Computed values

PBE gives CrK2Cl4 [Cmce] a maximum local moment m_max of 3.41 Bohr magnetons, a magnetic polarization J of 0.24 T and an E(lowest non-FM order) − E(FM) of 0.0 meV per magnetic atom. r2SCAN predicts that RuCo3Fe2Ge2 [P-4m2] has a total magnetic moment per atom of 1.38 μB per atom. r²SCAN+U gives Co3Li5O8 [F222] a density ρ of 4.48 g/cm³ and an energy above the convex hull of competing phases of 41 meV/atom. PBE gives NaClO2 [C2/c] a B0 of 20 GPa. r2SCAN gives Ca2Co2Si [Immm] a volume of 18.6 Å³/atom. PBE predicts that Co4YP3 [P4/mmm] has a total magnetic moment per atom of 0.00 μB per atom. r2SCAN predicts that ZnPtRhMn [P4mm] has a B0 of 185 GPa. r2SCAN gives LiB4F13 [P1] an E_f of -3.04 eV atom⁻¹.